Simulation summary

- AcAlLi2SSe3 in Cm, monoclinic: r2SCAN ⟨d⟩ from the Al site to its 4 NNs 2.350 Å
- Ag3AlIn2Te6 in C2, monoclinic: r2SCAN ⟨d⟩ from the Al site to its 4 NNs 2.650 Å
- AlAs3In4Sb2 in Cm, monoclinic: r2SCAN ⟨d⟩ from the Al site to its 4 NNs 2.557 Å
- Al2NiS4 in C2/m, monoclinic: rVV10 ⟨d⟩ from the Al site to its 4 NNs 2.299 Å